Calculations on a neutral Ge vacancy (site 6 of 6) in SnSiGe2 (P3m1) (36-atom cell) with r2SCAN yield a calculated HOMO-LUMO energy gap ΔEHL of 0.000 eV.
With BLYP+D3, we obtain for the (11-20) surface plane of ordered ZnS0.5Se0.5 (P3m1) (7.7 Å slab) (remark: doubtful: it includes the strain energy of another functional's geometry) an E_surf of 0.7 J/m2.
With PBE, we obtain for a neutral Ga vacancy in wurtzite GaN (P63mc) (36-atom cell) an average outward displacement of the defect's nearest neighbors of 0.199 Å and a largest host-atom relaxation distance of 0.227 Å.
Calculations on tetragonal Pb3O4 with PBE yield a calculated largest energy gap near the Fermi level of 1.223 eV and a calculated HOMO-LUMO energy gap ΔEHL of 1.223 eV. Experiment gives it a band gap of 2.1 eV (n-type).
With PBEsol, we obtain for neutral iridium on the lithium site in LiIrGa2 (I4/mmm) ((001)-oriented, in-plane biaxial strain of +1.5%, supercell size 32 atoms) an average outward displacement of the defect's nearest neighbors of -0.007 Å and a largest host-atom relaxation distance of 0.052 Å.
Calculations on a tantalum dopant on a titanium site in Ti2CuZnSi4 (P-4m2) (25% Ta substitution) with PBEsol yield an a of 3.573 Å, a cell length c of 8.574 Å, an average distance from the dopant site to its 12 nearest neighbors of 2.752 Å and a volumetric strain based on volume per atom of 0.796 %.
With PBEsol, we obtain for the (11-20) surface of Sn2GeSi (R3m) (8.6 Å film, hydrogen-capped) an electron affinity of 3.6 eV.
Calculations on TaSiC2 (P3m1) with optB88-vdW yield a density of states N(E) averaged over approximately EF ± 0.4 eV of 0.338 states/eV per atom.
With PBE, we obtain for HfZr2TiN4 (P2/m) a density of states N(E) averaged over approximately EF ± 0.4 eV of 0.372 states/eV per atom.
Calculations on HfZrO4 (I41/a) with HSE06@PBE yield a calculated bandgap energy of 6.3 eV.
Calculations on the neutral tungsten vacancy in WZrS3Se (P3m1) (24-atom cell, chemical potentials of the pure elements) with PBE (remark: doubtful: it includes the strain energy of another functional's geometry) yield a defect formation energy of 4.7 eV.
Calculations on the (001) surface plane of ThSb (Fm-3m) (15.7 Å slab) with r2SCAN yield a density of states N(E) averaged over approximately EF ± 0.2 eV of 0.614 states/eV per atom.